Calculated properties

Compound  Symmetry  System  Method  Remark  Result
SiO2-on-silicon system with (001) substrate orientation  -  O atom (bonded to 1 Si at 1.59 Å and 1 Sb at 1.92 Å with an angle of 170°; bonded to the added Sb; 3.8 Å into the amorphous SiO2 from the interface) at a Si dangling bond (backed by three O) with Sb in place of the Si (charge 0; 3.0 Å into the amorphous SiO2 from the interface) in a stack  PBEsol ΔSCF on HSE06 geometries  atoms' shifts narrowly missed their lab check; one small model of the interface  O 1s BE shift vs. the same atom without the defect -0.90 eV; initial-state contribution to the O 1s core-level shift relative to the same atom without the defect -0.30 eV; final-state relaxation contribution to the O 1s BE shift vs. the same atom with no defect -0.60 eV
a single Pd adatom at an A step (with a square microfacet) of Au(111)  -  -  transition-state theory on RPBE with r2SCAN+rVV10's prefactor  the same calculation in r2SCAN+rVV10 missed its lab check on barriers  adatom jump rate per path on the terrace at 25 °C 7.3e+09 s⁻¹; adatom jump rate per path on the terrace at 100 °C 2.1e+10 s⁻¹; adatom jump rate per path on the terrace at 250 °C 7.1e+10 s⁻¹
gas-phase ion-pair process e⁻ + Ni(O2CH)2 → Ni(O2CH)⁺ + O2CH⁻ + e⁻  -  -  CCSD(T)//ωB97X-D3(BJ)  not checked against measurements; a ground state's spin is unsure  thermochemical threshold at 0 K 9.20 eV
Ta_2 cluster on the bare TiSi2(001) surface of the C54 phase  -  best structure found, including reacted configurations  PBEsol  the same calculation in r2SCAN+rVV10 missed its lab check; may include a change of the surface itself; it reacts with the surface, and a lower structure may well be missing; the thin slab distorts; the surface is metastable, as it has a lower form  per-atom dissociation energy of the supported cluster into isolated adatoms -0.53 eV; energy per atom relative to the bulk metal 0.09 eV; per-atom atomisation energy of the adsorbed cluster into gas-phase atoms, leaving the clean slab 8.84 eV
reaction 1/2 [Cu(Me-amd)]2(g) + Al(CH3)3(g) → Cu(s) + Al(Me-amd)(CH3)2(g) + CH3(g)  -  Me-amd: N,N'-dimethylacetamidinate  optB88-vdW//rev-vdW-DF2  this method missed its lab check, putting depositions too far uphill  ΔEel for the reaction -0.23 eV; ΔG at 200 °C with each gas at 1 bar -0.68 eV; ΔG at 300 °C with each gas at 1 bar -0.76 eV; ΔG at 400 °C with each gas at 1 bar -0.84 eV
2H-MoS2  P63/mmc  Re on Mo's site, net spin 0 μB at charge +1 and 1 μB at charge 0  HISS  such values missed their lab check  Franck–Condon shift dFC in charge state +1, from the geometry of charge state 0 0.26 eV; Huang–Rhys factor S for relaxation in charge state +1 from the geometry of charge state 0 13; 1D effective phonon energy ħΩ, charge +1, +1/0 CCD 21 meV; Franck–Condon shift dFC in charge state 0, from the geometry of charge state +1 0.20 eV; Huang–Rhys factor S for relaxation in charge state 0 from the geometry of charge state +1 10; 1D effective phonon energy ħΩ, charge 0, +1/0 CCD 19 meV
unsupported 6-cation-layer ZrO2 (-111) slab cleaved from the monoclinic P21/c phase  -  bare, doped with 1 N for O and 1 F for O per 44 Å² cell, dopants in the outermost cation layer  LDA on r2SCAN+rVV10 geometries  not checked against measurements  N solution energy with HF and NH3 as sources and H2O as sink 0.909 eV per N; ΔE_vac(doped) − ΔE_vac(undoped) with ΔE_vac taken as dopant-side face minus far face -0.27 eV
clean Ru(0001)  -  C atom (bonded to 3 H and C; C-C 1.51 Å) of intact adsorbed (3-aminopropyl)triethoxysilane, surface coverage 0.63 nm⁻²  r2SCAN on r2SCAN+rVV10 geometries  -  ground-state partial charge on C from Bader analysis -0.01 e